DFT results

| formula | space group | case | theory | remark | highest phonon wavenumber at q = 0 (without LO–TO splitting) [cm^-1] |
|---|---|---|---|---|---|
| SrTiH4 | R-3m | at 2 GPa | HSE06 | without LO-TO splitting | 1573 |
| Ti2Ni2Au intermetallic | P4/mbm | - | EAM (force field) | without LO-TO splitting | 326 |
| CaBi2SnO6 (calcium bismuth tin oxide) | R3 | - | SevenNet-l3i5 (machine-learned potential) | without LO-TO splitting | 572 |
| MgPbSSe | R3m | -1.2% uniaxial strain along [0001] | PBEsol | without LO-TO splitting | 231 |